Simulation summary

With LDA, we obtain for iodine on the tellurium site (site 3 of 3) in ZrMoSeTe₃ (P3m1) (1 in 12) an average DOS within approximately ±0.4 eV of the Fermi level of 0.417 states/eV per atom.
Calculations on germanium on the arsenic site in Ta₅As₂P₃ (P-6m2) (1 in 6) with HSE06 yield an energy of substitution of 1.44 eV.